DFT results

According to r²SCAN+rVV10, the band of the symmetric C-H stretch of CH3 bonded to Si (3 modes per cell) at the reacting site before the step O-SiMe3* + BCl3 → O-BCl2* + SiMe3Cl (earlier: SiMe3(NMe2) binds at O-H and loses NMe2 as HNMe2) on hydroxylated α-cristobalite SiO2(101) (single silanols, 4.9 OH/nm²) (1.6 nm² cell) (remark: such values missed their lab check in r2SCAN+rVV10) has an intensity-weighted centroid of the harmonic frequencies of 3008 cm-1, an anharmonic wavenumber ν̃_anh (Morse approximation) of 2882 cm-1 and a harmonic frequency with H replaced by D of 2162 cm-1.